DFT results

Within MACE-MPA-0 (machine-learned potential), monoclinic BaSc₂ZrO₆ (P2₁/c) is found to have a formation energy of -3.3 eV per atom.
Within DFT (PBE), cubic V₂W₃C (P4₁32) is found to have a formation energy of 0.0 eV per atom.
Within AM05, Pb2GeSiO8 (I-4) (remark: doubtful: it includes the strain energy of another functional's geometry) is found to have a formation energy of -1.5 eV per atom.
tetragonal Ba₂HfO₄ (I4/mmm) was studied in DFT (PBE), where its formation energy equals -3.1 eV per atom.
Within DFT (PBE), tetragonal TlAlF₄ (P4/mmm) (remark: doubtful: it includes the strain energy of another functional's geometry) is found to have a formation energy of -2.9 eV per atom.
monoclinic Ni₂AuCuSn₄ (P2/m) was studied in DFT (PBE) (remark: doubtful: it includes the strain energy of another functional's geometry), where its formation energy equals -0.2 eV per atom.
Within DFT (PBE), monoclinic Mg₄Cr₃B₅ (C2/m) is found to have a formation energy of 0.3 eV per atom.
Within PBE+U, triclinic NaFe₂Ge₃O₉ (P-1) is found to have a formation energy of -2.0 eV per atom.